Within PET-MAD corrected by r²SCAN, by classical dynamics, the copper selenide Cu$_2$Se (P$\bar{1}$, No. 2) (element: Cu, temperature: 600, vacancies: 0) is found to have a log tracer diffusion coefficient of Cu (or its upper limit) at 600 K in the perfect crystal of -5.32 log₁₀ of cm²/s. Within PET-MAD corrected by r²SCAN, by classical dynamics, the copper selenide Cu$_7$Se$_4$ (P$\bar{3}$m1, No. 164) is found to have a log tracer diffusion coefficient of Cu (or its upper limit) at 600 K in the perfect crystal of -5.44 log₁₀ of cm²/s. Sr3Cu3Mn2O4S3 (Pmm2) (element: Cu, temperature: 600, vacancies: 0) was studied in PET-OMat corrected by r²SCAN, by classical dynamics, where its log tracer diffusion coefficient of Cu (or its upper limit) at 600 K in the perfect crystal equals -5.15 log₁₀ of cm²/s and its activation energy of Cu's diffusion in the perfect crystal, in dynamics under a potential corrected by DFT equals 0.16 eV.